DFT results

ordered Hf$_{1.5}$Ti$_{0.5}$CrSi$_{2}$ (Amm2), +1% uniaxial strain along [100]; DFT-HSE06; calculated bandgap 0.00 eV
C$_{10}$H$_{8}$N$_{6}$ (P2$_{1}$); HISS; CBM effective mass 3.00 mₑ
TiPd3Au2 (Cmmm); DFT-HSE06; mean atomic volume 15.7 Å3/atom
Ti$_{2}$RuNi$_{2}$Si$_{5}$ (P4mm); DFT-HSE06; D(E) averaged from about 0.4 eV below to about 0.4 eV above E$_{F}$ 0.306 states/eV per atom